Rb2CaSnBr6 [P21/c]; r²SCAN+rVV10; average Bader charge of Rb: 0.86 e; average Bader charge of Ca: 1.56 e; average Bader charge of Sn: 1.22 e; average Bader charge of Br: -0.75 e
K6TcP4 [P6_3mc, #186]; r²SCAN+rVV10; average Bader charge of K: 0.74 e; average Bader charge of Tc: 0.50 e; average Bader charge of P: -1.24 e
Zr3Fe2Co [Cmmm, #65]; DFT-r2SCAN; average Bader charge of Zr: 1.28 e; average Bader charge of Fe: -1.26 e; average Bader charge of Co: -1.30 e
Ca3Tm2UN6 [C2/m, #12]; DFT-r2SCAN; average Bader charge of Ca: 1.45 e; average Bader charge of Tm: 1.95 e; average Bader charge of U: 2.45 e; average Bader charge of N: -1.78 e